{"formula": "CuBi", "sg": "P63/mmc", "case": "(10-10) surface, 3.8 Å film", "experimental value": "bulk CuBi (NiAs type, P63/mmc): band gap 0 eV (a metal, no gap)", "xc": "DFT (PBEsol)", "calculated band-gap energy [eV]": 0.00}
{"formula": "perovskite lanthanum scandate", "case": "(001) surface plane, 11.3 Å film", "xc": "r2SCAN+D3(BJ)-ATM", "surface energy γ [J/m²]": 1.47}
{"formula": "LaB₂C₂", "sg": "P4/mbm", "xc": "PET-MAD-S 1.6 (machine-learned potential)", "bulk modulus [GPa]": 136}
{"formula": "Sn₂Si₃C₄Ge", "sg": "R3m", "xc": "DFT (PBEsol)", "remark": "without LO-TO splitting", "highest-frequency Γ mode without LO–TO splitting [1/cm]": 816}
{"formula": "Cu3Sn", "sg": "P63/mmc", "xc": "DFT (PBEsol)", "density of electronic states g(E) within roughly 0.4 eV on either side of the Fermi level [states/eV per atom]": 0.258}
{"formula": "PbCd₅Se₂S₃Te", "sg": "Cm", "xc": "DFT (PBEsol)", "electron effective mass [m₀]": 0.28}
{"formula": "Hf₄CN₃", "sg": "Pm3̄m", "xc": "DFT (PBEsol)", "density of electronic states g(E) within roughly 0.4 eV on either side of the Fermi level [states/eV per atom]": 0.252, "maximum phonon frequency at Γ (simulation cell) [1/cm]": 589.0, "E_mix (ref. HfC and HfN, both Fm3̄m) [meV per atom]": -45.52}
{"formula": "Ni₃Sn₂Sb₂", "sg": "C2/m", "case": "(001) surface plane, 15.6 Å film", "xc": "DFT (PBE)", "remark": "doubtful: the k-mesh, or the interpolation on it, may be too coarse", "density of electronic states g(E) within roughly 0.2 eV on either side of the Fermi level [states/eV per atom]": 0.546}